First-principles data

compound; system; method; remark; calculated mean energy of the third-lowest minority-spin impurity band in the gap (above the valence band edge) [eV]; calculated bottom of the third-lowest minority-spin impurity band in the gap (above the valence band edge) [eV]; calculated top of the third-lowest minority-spin impurity band in the gap (above the valence band edge) [eV]; filling of the third-lowest minority-spin impurity band in the gap [%]; share on Cd of the third-lowest minority-spin impurity band in the gap [%]; share on Cd's neighbors of the third-lowest minority-spin impurity band in the gap [%]
4H-SiC (P63mc) with Cd on 2.78% of the C sites (1.3×10²¹ cm⁻³); periodic array of neutral dopants, site beside 4 Si (hexagonal), at the undoped r2SCAN lattice, site symmetry 3m, no spin-orbit coupling; LAK on r²SCAN geometries; "not checked against measurements; another form is close in energy, and other methods may prefer it"; 2.58; 2.23; 2.83; 10; 27; 29